Calculated properties

r2SCAN+rVV10//rev-vdW-DF2 predicts that solid Zr(C12H26N2O2)(OiPr)2 (C12H26N2O2 has SMILES CN(CCN(C)CC(C)(C)[O-])CC(C)(C)[O-]) (molecular crystal, sp. gr. P-1, Z(primitive) = 2, assumed isotypic with the Ti analogue) (remark: the same calculation in rev-vdW-DF2 missed its lab check on differences between like compounds) has an electronic sublimation energy (no vibrational corrections) of 127.1 kJ mol⁻¹ and a sublimation enthalpy at 298 K from the static energy with a −2RT correction of 122.2 kJ mol⁻¹.
PBE0-D3(BJ)//ωB97X-D3(BJ) predicts that the gas-phase ion-pair formation e⁻ + InH3(SMe2) → InH3⁻ + Me2S⁺ + e⁻ (remark: not checked against measurements) has a 0 K thermochemical limit for the reaction of 8.54 eV.
DFT-r2SCAN gives a Ga atom (bonded to 4 O; 3.88 Å from the defect) at an O vacancy holding one H (charge +1; as H on metal; the missing O was bonded to 2 In, 1 Ga and 1 Zn; nearest metals Ga at 1.8 Å, Zn at 2.0 Å, In at 2.5 Å, In at 3.1 Å and In at 3.7 Å) in amorphous InGaZnO4 with a low mass density of 5.24 g cm⁻³ (remark: such values missed their lab check; a learned potential made the glass) a nuclear quadrupole coupling constant C_Q of ⁷¹Ga of 25.6 MHz and a quadrupolar asymmetry of 0.72.
r2SCAN+rVV10 gives HfCl4 adsorbed on a full inhibitor layer of pivalic acid (bound by tBuCOOH → C5H9O2* + ½ H2; 3.8 per nm²) on Ru (0001), bare (simulation cell cross-section 1.57 nm²) a nearest-neighbor distance from the molecule's Hf to inhibitor H of 3.05 Å, a height of the precursor's Hf relative to the undisturbed layer's topmost non-H atom of 1.7 Å and a Bader net charge of the adsorbate of 0.01 e.
r2SCAN+rVV10 gives an antiparallel bilayer of SnS2 on HfS2 in AbC BaC stacking (sites lettered from the bottom, anions in capitals, strained to a common lattice) (remark: not checked against measurements) a stacking energy with respect to AbC AcB of 9.74 meV per unit cell, a perpendicular distance between facing atomic planes of neighbouring layers of 3.123 Å, a ΔV (top vacuum − bottom vacuum) of -33.7 mV, a wavenumber of the rigid-layer shear mode of 13.9 cm-1, a rigid-layer breathing mode frequency of 31.0 cm-1 and a transferred electron density Δn (bottom layer → top layer) of 1.19 ×10¹² cm⁻².
r2SCAN+rVV10 predicts that atomic F adsorbed on fluorinated rutile SnO2(110), with 4.7 terminal F and 4.7 bridging F per nm² (surface coverage 0.78 /nm²) has a closest bonding distance of adsorbate F to surface Sn of 2.04 Å.
DFT-HSE06 gives a substitutional Ga impurity at the Al site in alpha-Al2O3 (charge +1, spin 1/2, about C1 symmetry, nucleus: Al with 6 O at 1.84 to 1.96 Å, 1.93 Å from the atom with the most spin) an aluminum-27 nuclear quadrupole coupling eQV_zz/h of 3.19 MHz, a η_EFG of 0.88, a spin-up minus spin-down electron count in the atom's Voronoi cell of -0.004 electrons, a s contribution to the site's PAW-sphere spin magnetisation of -0.002 electrons, a spin-up minus spin-down p occupation in the atom's PAW sphere of -0.003 electrons and an atomic d spin population ρ_d (PAW sphere) of -0.001 electrons.
r2SCAN-D4//ωB97X-D3(BJ) predicts that the gas-phase dissociative electron attachment e⁻ + NbCl4(SMe) → NbCl4⁻ + SMe (remark: not checked against measurements) has a 0 K thermochemical limit for the reaction of -0.22 eV.
r2SCAN with HSE06 band edges predicts that a substitutional S impurity at the O site in ferroelectric LiTaO3 (space group R3c) (remark: the host's gap is unsure) has a charge-state transition level (4+/2+) referenced to the VBM of 2.21 eV, a charge-state transition level (4+/2+) under the CBM of 3.23 eV, a charge-state transition level (2+/0) referenced to the VBM of 2.59 eV and a charge-state transition level (2+/0) under the CBM of 2.85 eV.
PBEsol on rescaled r2SCAN geometries gives a free-standing 0.46 nm thick (111) film of TiAl (space group P4/mmm) (indices of the four-atom cell, 2 atomic layers, 300 K, current along [1-10]) (remark: not checked against measurements; a lower magnetic state may have been missed) a conductance per unit width in the ballistic limit (Fermi energy shifted by -0.2 eV) of 5.03 G₀/nm, a conductance per unit width in the ballistic limit (Fermi energy shifted by -0.1 eV) of 5.15 G₀/nm, a conductance per unit width in the ballistic limit (Fermi energy shifted by +0.1 eV) of 4.59 G₀/nm and a conductance per unit width in the ballistic limit (Fermi energy shifted by +0.2 eV) of 5.36 G₀/nm.
r2SCAN+rVV10 predicts that a free-standing (001) film of 6 cation layers cut from tetragonal (P42/nmc) Hf0.5Zr0.5O2 (indexed on a 3.6 × 3.6 × 5.2 Å cell, Hf and Zr in alternate planes, with 1 × (3 O replaced by 2 N) on each face per 26 Å² cell) (remark: not checked against measurements; the film left that phase as it relaxed, and what it became depends on the search) has a mean effective coordination number CN_eff for cation plane 1 from the top surface and its counterpart from the bottom surface of 4.9, a mean effective coordination number CN_eff for cation plane 2 from the top surface and its counterpart from the bottom surface of 6.1 and a mean effective coordination number CN_eff for cation plane 3 from the top surface and its counterpart from the bottom surface of 6.9.
DFT-HSE06 predicts that oxygen vacancy near the SiO2/Si(111) interface (1.0 Å from interface 2 in a-SiO2, coordinated by 2 Si) (remark: one site in one model; one charge is only metastable; this method missed its lab check; includes rebonding) has a vertical trap level E_T − E_V(Si) for charge +1 → 0 of 1.13 eV, a lattice relaxation energy following the vertical +1 → 0 transition of 3.27 eV and a mass-weighted distortion ΔQ (+1/0) of 14.8 amu^½ Å.
DD-RSH-CAM gives a substitutional Ta impurity at the Cd site in greenockite (CdS) an emission linewidth at 300 K for electron capture by the +3 charge state of 0.36 eV.
ωB97M-V//ωB97X-D3(BJ) gives the gas-phase dissociative electron attachment e⁻ + ZnHCl → ZnH + Cl⁻ (remark: not checked against measurements) a 0 K thermochemical limit for the reaction of 1.06 eV.
r2SCAN with semicore states predicts that an In atom (bonded to 6 O at 2.15 to 2.30 Å) in amorphous In-Ga-Zn oxide (In:Ga:Zn = 3:1:2) (defect-free, quenched sample 3) (remark: such values missed their lab check, which had only other elements; a learned potential made the glass) has a ¹¹⁵In quadrupolar coupling constant C_Q of 163 MHz.
PBEsol ΔSCF on r2SCAN+rVV10 geometries predicts that a C atom (in a molecule with no bond to the surface; bonded to H, N and C; one of 2 alike) of intact adsorbed pyrrole on α-cristobalite SiO2(101) with 4.9 single silanols per nm² (coverage 0.61 per nm²) (remark: not checked against measurements) has a core-level C 1s binding-energy shift (relative to C bonded to H, N and C in gaseous pyrrole) of -0.16 eV.
HSE06 on r2SCAN geometries gives an O atom (bonded to 2 In and 1 Ga; 2.78 Å from the defect) at an O vacancy holding two H (charge +2; as one H on metal and a hydroxyl; the missing O was bonded to 2 In, 1 Ga and 1 Zn; nearest metals Ga at 1.9 Å, Zn at 2.4 Å, In at 2.7 Å, In at 3.0 Å and In at 3.7 Å) in amorphous In-Ga-Zn oxide (In:Ga:Zn = 3:2:1) (remark: such values missed their lab check; a learned potential made the glass) a ¹⁷O quadrupolar coupling constant C_Q of 5.19 MHz.
DFT-r2SCAN predicts that the C2/m CuAl(010) / 4 atomic planes of hcp Ru(0001) / C2/m CuAl(010) junction (stack listed bottom to top, 1:11:1 surface unit cells, maximum strain 3.5%, twist between close-packed rows of successive crystals 5° then 5°) (remark: this method missed its lab check; an idealized interface) has an interfacial work of adhesion between Ru and the overlying CuAl of 4.01 J m-2.
PBEsol (partly with r2SCAN force constants) + T-matrix and Boltzmann transport predicts that a substitutional Y impurity at the Ga site in alpha-Ga2O3 (space group R-3c) (direction-averaged value for charge-neutral defects) (remark: the same calculation in r2SCAN missed its lab check) has a critical defect density n_c for a 10% loss of lattice thermal conductivity (LTC) at 300 K of 7.9e+19 per cm³.
rev-vdW-DF2 predicts that SiHI adsorption on Si-terminated MnP-type RhSi(011), axes ordered b < a < c has a shortest interfacial Si–Rh bond, adsorbate Si to surface Rh of 2.33 Å, a shortest interfacial I–Si bond, adsorbate I to surface Si of 2.82 Å, an adsorbate Si–H bond length of 1.50 Å and an adsorbate Si–I bond length of 2.64 Å.
r2SCAN on r2SCAN+rVV10 geometries gives a surface Al atom (bonded to 6 Ni and 4 Al, and to Cl of the adsorbate; 0.1 Å above the adsorbate-free surface's top heavy atom; one of 4 alike) beside intact adsorbed TaCl5 on bare (110) face of NiAl (at a coverage of 1.08/nm²) an atoms-in-molecules (AIM) charge on Al in the ground state of 1.74 e and an Al Bader charge (core-hole state, incl. hole charge) of 0.25 e.
transition-state theory on r2SCAN+rVV10 gives Co(CO)3(NO) adsorbed on amorphous Si3N4 with 4.3 NH2 and 4.3 NH per nm² (1.16 nm² cell, gas at 10 Pa) (remark: not checked against measurements; one patch of a glass that a learned potential made; the reference surface relaxed to a lower form; the slab has a lower form) a log10 θ_mol,eq (fractional, non-reactive) at 250 °C of -8.4.
DFT-HSE06 predicts that a substitutional Si impurity at the N site in monoclinic ScAl7N8 (space group Cm) (alloy with ordered site occupancy, 2a crystallographic site with 4 adjacent aluminum atoms, 1.94 Å away on average) has a nearest-neighbor Si-Al distance (charge state -1) of 2.26 Å and a displacement of Si from the lattice site in charge state -1 of 0.06 Å.
PBE0-D3(BJ)//ωB97X-D3(BJ) gives the gas-phase reaction HF + SiH(OSiH3)3 → H2 + SiF(OSiH3)3 (second reactant: a molecular model of a hydride; surface modeled: silica) (remark: not checked against measurements) an enthalpy of the singlet transition state relative to the separated reactants at 298 K of 106.7 kJ mol⁻¹.